Simulation summary

When VHf2SeS5 (space group Cm, #8) is calculated with rVV10, the shortest V–neighbor distance in the first coordination shell is 2.423 angstrom and the maximum distance from V to its first-shell neighbors is 2.525 angstrom.
We ran DFT-PBEsol on PrVOSe2 (space group C2/m, #12) and found that its shortest V–neighbor distance in the first coordination shell is 1.963 angstrom and its maximum distance from V to its first-shell neighbors is 2.533 angstrom.
We ran r2SCAN+D3(BJ) on V2S5 (space group P21/m, #11) and found that its shortest V–neighbor distance in the first coordination shell is 2.027 angstrom and its maximum distance from V to its first-shell neighbors is 2.619 angstrom.
When Nb3V (space group Cmcm) (-3% uniaxial strain along [001]) is calculated with DFT-r2SCAN (remark: doubtful), the shortest V–neighbor distance in the first coordination shell is 2.707 angstrom.
We ran DFT-r2SCAN on VPd6Au2 (space group C2/m, #12) and found that its shortest V–neighbor distance in the first coordination shell is 2.717 angstrom and its maximum distance from V to its first-shell neighbors is 2.796 angstrom.
We ran r2SCAN+D3(BJ) on V2ReS6 (space group Cm, #8) and found that its shortest V–neighbor distance in the first coordination shell is 2.333 angstrom and its maximum distance from V to its first-shell neighbors is 2.336 angstrom.
We ran DFT-r2SCAN on VAu4 (space group C2/m, #12) and found that its shortest V–neighbor distance in the first coordination shell is 2.845 angstrom and its maximum distance from V to its first-shell neighbors is 2.935 angstrom.